{"compound": "CsMoO6Pa", "space_group": "Imma, #74", "method": "r2SCAN", "electron density-of-states effective mass [m_0]": 2.0, "N_c at 300 K [cm^-3]": 7.2e+19, "energy separation to the next conduction band [eV]": 0.04, "valence-band hole effective mass [m_0]": 3.1, "valence-band density-of-states effective mass [m_0]": 5.8, "N_V (300 K) [cm^-3]": 3.5e+20}